Task: estimate the r2SCAN result for rhombohedral lutetium scandium telluride (LuScTe$_{2}$) (space group R-3m).
Answer: net magnetic moment μ 0.00 μB per atom

Q: What does r2SCAN+rVV10 give for orthorhombic Au$_{6}$Ge$_{5}$S$_{9}$ (space group P222$_{1}$)?
A: The average volume per atom is 22.0 A^3/atom.

Task: estimate the r2SCAN result for rhombohedral intermetallic NiPd$_{2}$Sn$_{4}$ (space group R-3m).
Answer: K$_{0}$ 106 GPa

Q: What does r2SCAN give for orthorhombic yttrium germanide (YGe$_{2}$) (space group Cmcm)?
A: The theoretical density is 6.03 g/cc, the formation energy ΔE$_{cp}$ relative to the most competing phases is 33 meV per atom, the cohesive energy E$_{c}$ is 4.61 eV per atom and the N(E$_{F}$) is 0.43 per eV per atom.